Calculated properties

hexagonal Zr(101̄1)/rhombohedral B₆P(101̄1) interface | r2SCAN+rVV10 | shortest interfacial contact distance 2.32 angstrom | interface dipole (ID) -1.08 eV
cubic NbC(100)/rhombohedral RbSmSe₂(101̄4) interface | r2SCAN+rVV10 | shortest interfacial contact distance 2.88 angstrom | interface dipole (ID) 0.457 eV
hexagonal AlN(101̄0) on tetragonal Ca₄P₂O(001) | r2SCAN+rVV10 with HSE06 band edges | Ev(film) - Ev(substrate) -1.68 eV | Ec(film) - Ec(substrate) 1.92 eV
cubic Si(111) on cubic C(111) | r2SCAN+rVV10 with HSE06 band edges | Ev(film) - Ev(substrate) 0.936 eV | Ec(film) - Ec(substrate) -3.25 eV [measured: C on Si: Schottky barrier for holes 0.45 eV (298 K, mechanically exfoliated graphene contact, p-type Si, approximate), Schottky barrier for electrons 0.55 eV (lightly doped n-type, diode saturation current)]
cubic CeO₂(111)/InSe(0001) [P6₃/mmc] interface | r2SCAN+rVV10 | W_sep 0.441 J/m2 | shortest interfacial contact distance 3.30 angstrom | interface dipole (ID) 0.306 eV
hexagonal LiC₉ (P6/mmm), partner: Mg(0001) | a learned potential, on a structure that it relaxed and DFT didn't | interfacial work of adhesion to (0001)-oriented magnesium, with both relaxation and energies from an ML potential rather than DFT 0.51 J/m2 | wetting ratio with Mg(0001) from a machine-learned potential (structure relaxed with that potential, not with DFT) 0.40
cubic NaCl(100)/cubic Cu₃VSe₄(100) interface | r2SCAN+rVV10 | shortest interfacial contact distance 2.43 angstrom
tetragonal W₅Si₃(101)/tetragonal CuBS₂(101) interface | r2SCAN+rVV10 | shortest interfacial contact distance 2.33 angstrom | interface dipole (ID) 0.0903 eV
hexagonal Ho(0001)/hexagonal GaN(0001)A contact, fit 2 | r2SCAN+rVV10 with HSE06 band edges (remark: this method failed a lab check: a barrier's change between two metals on one substrate; 4f levels left out) | electron injection barrier 1.26 eV | hole injection barrier 1.94 eV
Pm-3m RuAl(100) on F-43m CdS(100), fit 2 | r2SCAN+rVV10 (remark: this method failed a lab check: work of separation) | W_sep 3.24 J/m2
R-3c Al2O3(0001) on P-1 In4Sn3O12(001) | r2SCAN+rVV10 | W_sep 1.90 J/m2 | shortest interfacial contact distance 1.77 angstrom | interface dipole (ID) 0.466 eV
cubic CoAl(110)/cubic CaO(100) interface | r2SCAN+rVV10 | shortest interfacial contact distance 1.92 angstrom | interface dipole (ID) 2.62 eV